Compound, Space group, Method, Remark, Excess enthalpy over a mechanical mixture of Cmmm Pb3CdSn2Te6 and Cmmm Pb3CdSn2Se6 [meV atom⁻¹]
CdPb3Se3Sn2Te3, "Amm2, No. 38", PET-OMat-S (machine-learned potential), doubtful: the cell and its end members may not have kept one structure, 18.88